First-principles data

Task: estimate the HSE result for interstitial H near the interface of SiO2 on Ge(001) (7.2 Å into the Ge from interface 2, bonded to 2 Ge at charge +1, bonded to 1 Ge at charge -1) (remark: one site in one model; a metastable level; this method missed its lab check).
Answer: vertical trap level E_T − E_V(Ge) for charge +1 → 0 0.53 eV, Franck-Condon relaxation energy in charge state 0 after the vertical transition from +1 0.07 eV, vertical trap level E_T − E_V(Ge) for charge 0 → +1 0.39 eV, Franck-Condon relaxation energy in charge state +1 after the vertical transition from 0 0.07 eV and configuration-coordinate difference ΔQ between the +1 and 0 charge states 1.9 amu^½ Å

Task: estimate the r²SCAN result for Li on Zn's site in MgZnO2 (Pmc21) (an ordered alloy).
Answer: closest lithium–oxygen distance, charge state 0 1.91 Å and off-center displacement of Li (charge state 0) 0.19 Å

Q: What does ωB97M-V//ωB97X-D3(BJ) give for the gas-phase oxidative addition Pt(CH3)2(cod) + GeH4 → PtH(GeH3)(CH3)2(cod) (cod: 1,5-cyclooctadiene) (remark: this method missed its lab check on transition metals' reaction enthalpies; the path may end in a higher isomer of the product)?
A: The reaction enthalpy ΔH_r (298 K) is 12.4 kJ mol⁻¹, the Gibbs free energy of reaction at 100 °C and 1 bar is 71.8 kJ mol⁻¹, the Gibbs free energy of reaction at 200 °C and 1 bar is 88.0 kJ mol⁻¹, the Gibbs free energy of reaction at 300 °C and 1 bar is 104.0 kJ mol⁻¹ and the Gibbs free energy of reaction at 400 °C and 1 bar is 119.9 kJ mol⁻¹.

Q: What does harmonic transition-state theory on optB88-vdW//rev-vdW-DF2 give for the transfer of one hydrogen atom from SiH4* to the surface, leaving SiH3*, on NiSi(111) (Ni/Si-terminated, 1.7 preadsorbed CH2CHCH2/nm²) (slab area 1.16 × 10⁻¹⁴ cm² per cell) (remark: the same calculation in rev-vdW-DF2 missed its lab check on clean surfaces' barriers; it may split as it lands)?
A: The log10 of the rate constant of the forward reaction in s⁻¹ at 200 °C is 11.0, the log10 of the rate constant of the forward reaction in s⁻¹ at 300 °C is 11.2 and the log10 of the rate constant of the forward reaction in s⁻¹ at 400 °C is 11.3.